[MACE-MPA-0 (machine-learned potential)] TiSnS4, 2D sheet: mean 2D Young's modulus = 55.38 N/m
[PBE] SnO2 (tin dioxide), 2D sheet: mean 2D Young's modulus = 116.3 N/m
[PBE] GeSSe, sheet: mean 2D Young's modulus = 71.37 N/m
[PET-MAD-S 1.6 (machine-learned potential)] AuGaSSe, 2D sheet: mean 2D Young's modulus = 9.88 N/m
[PBEsol+D3(BJ)] Zn2PBr, 2D sheet: mean 2D Young's modulus = 57.84 N/m
[LDA] WS2 (tungsten disulfide), 2D sheet: mean 2D Young's modulus = 152.6 N/m
[SevenNet-l3i5 (machine-learned potential)] ZrTe2, sheet: mean 2D Young's modulus = 31.87 N/m
[MACE-MPA-0 (machine-learned potential)] Cd2SSe, 2D sheet: mean 2D Young's modulus = 50.90 N/m